Task: estimate the HSE06 hybrid DFT result for Ca on Mo's site in 2H-MoSe2 (P63/mmc) (with the pure elements as reservoirs) (remark: a hybrid suits this metal reservoir poorly; not checked against measurements).
Answer: formation energy with Fermi level in mid gap 1.99 eV, most stable charge with Fermi level in mid gap -1 e, formation energy with Fermi level at valence band top (charge 0) 2.44 eV, formation energy with Fermi level at valence band top (charge -1) 2.69 eV and formation energy with Fermi level at valence band top (charge -2) 3.66 eV

Q: What does r2SCAN+rVV10 with HSE06 band edges give for the point defect Si_{Bi} in rhombohedral bismuth selenide (R-3m) (chemical potentials referenced to the elemental phases) (remark: not checked against measurements)?
A: The formation energy with Fermi level in mid gap is 0.65 eV and the most stable charge with Fermi level in mid gap is 1 e.

Q: What does rev-vdW-DF2 with HSE06 band edges give for the point defect Cu_{Sb} in BiSbTe3 (P2/m) (ordered structure, atoms exchanged with the bulk elements) (remark: an unsure finite-size correction; not checked against measurements)?
A: The formation energy with Fermi level in mid gap is 0.55 eV and the most stable charge with Fermi level in mid gap is -2 e.

Q: What does r2SCAN+rVV10 with HSE06 band edges give for the point defect I_{Te} in tellurobismuthite (bismuth telluride) (Wyckoff 3a site with 6 Bi neighbours, mean distance 3.27 Å, chemical potentials set to the elemental phases) (remark: not checked against measurements)?
A: The formation energy with Fermi level in mid gap is -0.18 eV and the most stable charge with Fermi level in mid gap is 1 e.

Task: estimate the rev-vdW-DF2 with HSE06 band edges result for the point defect Si_{S} in sphalerite (zinc sulfide) (chemical potentials referenced to the elemental phases) (remark: not checked against measurements).
Answer: formation energy with Fermi level in mid gap 4.57 eV and most stable charge with Fermi level in mid gap 0.00 e

Q: What does rev-vdW-DF2 with HSE06 band edges give for the point defect Co_{Zn} in ZnMgO2 (Pmc2_1) (ordered structure, atoms exchanged with the bulk elements) (remark: not checked against measurements)?
A: The formation energy with Fermi level in mid gap is 1.70 eV and the most stable charge with Fermi level in mid gap is 1 e.

Task: estimate the r2SCAN with HSE06 band edges result for the point defect Sc_{Ta} in anosovite-type tantalum(V) nitride (Wyckoff 4c, CN = 6 (N), d_avg = 2.08 Å, μ_i = μ_i(elemental phase)) (remark: a lower state may be missing; not checked against measurements).
Answer: formation energy with Fermi level in mid gap 0.39 eV and most stable charge with Fermi level in mid gap -2 e

Task: estimate the r2SCAN+rVV10 with HSE06 band edges result for the point defect Pd_{i} in Ge4Se3S (P-1) (ordered structure, atoms exchanged with the bulk elements) (remark: a lower state may be missing; not checked against measurements).
Answer: formation energy with Fermi level in mid gap 0.27 eV and most stable charge with Fermi level in mid gap 0.00 e

Task: estimate the HSE06 hybrid DFT result for the point defect Mn_{In} in Al7InN8 (Cm) (ordered structure, atoms exchanged with the bulk elements) (remark: a hybrid suits this metal reservoir poorly; not checked against measurements).
Answer: formation energy with Fermi level in mid gap -0.83 eV, most stable charge with Fermi level in mid gap -1 e, formation energy with Fermi level at valence band top (charge +2) -2.84 eV, formation energy with Fermi level at valence band top (charge +1) -2.10 eV, formation energy with Fermi level at valence band top (charge 0) -0.77 eV and formation energy with Fermi level at valence band top (charge -1) 1.44 eV

Task: estimate the rev-vdW-DF2 with HSE06 band edges result for the point defect Li_{Mg} in Zn7MgSe8 (F-43m) (ordered structure, atoms exchanged with the bulk elements) (remark: not checked against measurements).
Answer: formation energy with Fermi level in mid gap 0.64 eV and most stable charge with Fermi level in mid gap -1 e

Task: estimate the rev-vdW-DF2 with HSE06 band edges result for the point defect Mn_{Cd} in zinc-blende cadmium sulfide (F-43m) (chemical potentials referenced to the elemental phases) (remark: not checked against measurements).
Answer: formation energy with Fermi level in mid gap 0.04 eV and most stable charge with Fermi level in mid gap 0.00 e

Task: estimate the HSE06 hybrid DFT result for Se on O's site in YAG (Y3Al5O12) (Ia-3d) (with the pure elements as reservoirs) (remark: not checked against measurements).
Answer: formation energy with Fermi level in mid gap 6.69 eV, most stable charge with Fermi level in mid gap 0.00 e, formation energy with Fermi level at valence band top (charge +4) -1.59 eV, formation energy with Fermi level at valence band top (charge +2) 2.35 eV and formation energy with Fermi level at valence band top (charge 0) 6.69 eV

Q: What does r2SCAN with HSE06 band edges give for the point defect Rh_{Al} in rhombohedral lanthanum aluminate (chemical potentials referenced to the elemental phases) (remark: not checked against measurements)?
A: The formation energy with Fermi level in mid gap is 6.59 eV and the most stable charge with Fermi level in mid gap is 0.00 e.

Q: What does r2SCAN with HSE06 band edges give for the point defect Zn_{i} in rhombohedral barium titanate (chemical potentials referenced to the elemental phases) (remark: a lower state may be missing; not checked against measurements)?
A: The formation energy with Fermi level in mid gap is 2.20 eV and the most stable charge with Fermi level in mid gap is 2 e.

Task: estimate the r2SCAN with HSE06 band edges result for the point defect Au_{i} in Zn3MgSe4 (P-43m) (ordered structure, atoms exchanged with the bulk elements) (remark: a lower state may be missing; not checked against measurements).
Answer: formation energy with Fermi level in mid gap 1.78 eV and most stable charge with Fermi level in mid gap 1 e

Q: What does r2SCAN+rVV10 with HSE06 band edges give for the point defect Mn_{Zn} in zinc telluride (F-43m) (chemical potentials referenced to the elemental phases) (remark: not checked against measurements)?
A: The formation energy with Fermi level in mid gap is -0.05 eV and the most stable charge with Fermi level in mid gap is 0.00 e.

Task: estimate the HSE06 hybrid DFT result for the point defect Sr_{Li} in ferroelectric lithium tantalate (R3c) (chemical potentials referenced to the elemental phases) (remark: not checked against measurements).
Answer: formation energy with Fermi level in mid gap -1.28 eV, most stable charge with Fermi level in mid gap 1 e, formation energy with Fermi level at valence band top (charge +1) -3.99 eV and formation energy with Fermi level at valence band top (charge 0) 1.21 eV

Q: What does HSE06 hybrid DFT give for the point defect Au_{Ga} in Al3GaP4 (P-43m) (ordered structure, atoms exchanged with the bulk elements) (remark: not checked against measurements)?
A: The formation energy with Fermi level in mid gap is 2.68 eV, the most stable charge with Fermi level in mid gap is -1 e, the formation energy with Fermi level at valence band top (charge +1) is 2.73 eV, the formation energy with Fermi level at valence band top (charge 0) is 2.93 eV, the formation energy with Fermi level at valence band top (charge -1) is 3.83 eV and the formation energy with Fermi level at valence band top (charge -2) is 5.17 eV.

Q: What does HSE06 hybrid DFT give for the point defect Te_{P} in AlGa3P4 (P-43m) (ordered structure, atoms exchanged with the bulk elements) (remark: not checked against measurements)?
A: The formation energy with Fermi level in mid gap is 0.81 eV, the most stable charge with Fermi level in mid gap is 1 e and the formation energy with Fermi level at valence band top (charge +1) is -0.34 eV.

Q: What does rev-vdW-DF2 with HSE06 band edges give for the point defect Nb_{Al} in AlGa7As8 (F-43m) (ordered structure, atoms exchanged with the bulk elements) (remark: not checked against measurements)?
A: The formation energy with Fermi level in mid gap is 2.47 eV and the most stable charge with Fermi level in mid gap is 0.00 e.

Task: estimate the r2SCAN+rVV10 with HSE06 band edges result for the point defect Ga_{Pb} in B1 lead sulfide (chemical potentials referenced to the elemental phases) (remark: not checked against measurements).
Answer: formation energy with Fermi level in mid gap 0.49 eV and most stable charge with Fermi level in mid gap 1 e

Q: What does r2SCAN with HSE06 band edges give for Er on B's site in Al7BN8 (Cm) (an ordered alloy, with the pure elements as reservoirs) (remark: not converged with the cell's size; the guest's 4f shell is frozen; not checked against measurements)?
A: The formation energy with Fermi level in mid gap is -2.31 eV and the most stable charge with Fermi level in mid gap is 0.00 e.

Task: estimate the rev-vdW-DF2 with HSE06 band edges result for the point defect B_{Sn} in ordered inverse spinel zinc orthostannate (P4_122) (chemical potentials referenced to the elemental phases) (remark: not checked against measurements).
Answer: formation energy with Fermi level in mid gap 1.00 eV and most stable charge with Fermi level in mid gap -1 e

Q: What does HSE06 hybrid DFT give for the point defect Bi_{S} in CdI2-type hafnium disulfide (chemical potentials referenced to the elemental phases) (remark: not checked against measurements)?
A: The formation energy with Fermi level in mid gap is 3.59 eV, the most stable charge with Fermi level in mid gap is 3 e, the formation energy with Fermi level at valence band top (charge +4) is 0.31 eV, the formation energy with Fermi level at valence band top (charge +3) is 0.79 eV, the formation energy with Fermi level at valence band top (charge +1) is 2.67 eV and the formation energy with Fermi level at valence band top (charge 0) is 3.93 eV.